Calculated properties

| compound | space group | theory | formation energy [eV/atom] |
|---|---|---|---|
| SmMgSb | I4/mmm | r²SCAN | -0.9 |
| La2SeS2 | Pnma | HSE | -2.4 |
| Li5Ni13O18 | I41/amd | r2SCAN+U | -1.4 |
| BaPtPb3 | I4mm | r²SCAN | -0.6 |